Calculated properties

| crystal | system | functional | remark | electromechanical coupling kt² [%] |
|---|---|---|---|---|
| wurtzite GaN doped with 16.7% Er on the cation sites | σ = 0, single SQS configuration, Ga₄₀Er₈N₄₈ | HSE | not checked against measurements | 5.1 |
| wurtzite BeO doped with 50% Zn on the cation sites | σ = 0, single SQS configuration, Be₂₄Zn₂₄O₄₈ | HSE | not checked against measurements | 4.4 |
| Zn-Nb co-doped wurtzite GaN with 8.33% Zn and 4.17% Nb on the cation sites | σ = 0, single SQS configuration, Ga₄₂Zn₄Nb₂N₄₈ | HSE | not checked against measurements | 1.8 |
| Zn-Si co-doped wurtzite GaN with 8.33% Zn and 8.33% Si on the cation sites | (0001)-oriented film at -2% biaxial strain, single Ga₄₀Zn₄Si₄N₄₈ special quasirandom structure | r²SCAN | not checked against measurements | 0.5 |
| wurtzite GaN with Sr on 4.17% of the cation sites and Sn on 4.17% of the cation sites | stress-free, one quasi-random Ga44Sr2Sn2N48 cell | GGA-PBEsol | not checked against measurements | 1.8 |
| Zn-Ti co-doped wurtzite GaN with 16.7% Zn and 16.7% Ti on the cation sites | (0001)-oriented film at 0% biaxial strain, single Ga₃₂Zn₈Ti₈N₄₈ special quasirandom structure | r²SCAN | not checked against measurements | 2.1 |
| Zn-Nb co-doped wurtzite GaN with 25% Zn and 12.5% Nb on the cation sites | σ = 0, single SQS configuration, Ga₃₀Zn₁₂Nb₆N₄₈ | r²SCAN | not checked against measurements | 2.5 |
| Ca-Hf co-doped wurtzite AlN with 16.7% Ca and 16.7% Hf on the cation sites | (0001)-oriented film at +1% biaxial strain, single Al₃₂Ca₈Hf₈N₄₈ special quasirandom structure | LDA | the same calculation in r2SCAN+rVV10 missed its lab check | 18.5 |
| wurtzite GaN with Mg on 16.7% of the cation sites and Zr on 16.7% of the cation sites | stress-free, one quasi-random Ga32Mg8Zr8N48 cell | GGA-PBEsol | not checked against measurements | 10.0 |
| wurtzite ZnO doped with 25% Ca on the cation sites | (0001)-oriented film at -3% biaxial strain, single Zn₃₆Ca₁₂O₄₈ special quasirandom structure | r²SCAN | not checked against measurements | 8.2 |
| Mg-Si co-doped wurtzite GaN with 8.33% Mg and 8.33% Si on the cation sites | σ = 0, single SQS configuration, Ga₄₀Mg₄Si₄N₄₈ | GGA-PBEsol | not checked against measurements | 1.7 |
| Mg-Hf co-doped wurtzite AlN with 8.33% Mg and 8.33% Hf on the cation sites | (0001)-oriented film at +3% biaxial strain, single Al₄₀Mg₄Hf₄N₄₈ special quasirandom structure | GGA-PBEsol | the same calculation in r2SCAN+rVV10 missed its lab check | 28.6 |
| Ca-Ti co-doped wurtzite AlN with 16.7% Ca and 16.7% Ti on the cation sites | (0001)-oriented film at +3% biaxial strain, single Al₃₂Ca₈Ti₈N₄₈ special quasirandom structure | r²SCAN+rVV10 | this method missed its lab check | 18.2 |
| wurtzite ZnO doped with 50% Mg on the cation sites | (0001)-oriented film at -1% biaxial strain, single Zn₂₄Mg₂₄O₄₈ special quasirandom structure | LDA | not checked against measurements | 11.6 |
| Ge-substituted wurtzite GaN (cation-site fraction 12.5%) with compensating cation vacancies (cation-site fraction 4.17%) | σ = 0, single SQS configuration, Ga₄₀Ge₆N₄₈ | HSE | not checked against measurements | 1.8 |
| Be-Sn co-doped wurtzite AlN with 4.17% Be and 4.17% Sn on the cation sites | σ = 0, single SQS configuration, Al₄₄Be₂Sn₂N₄₈ | GGA-PBEsol | the same calculation in r2SCAN+rVV10 missed its lab check | 7.3 |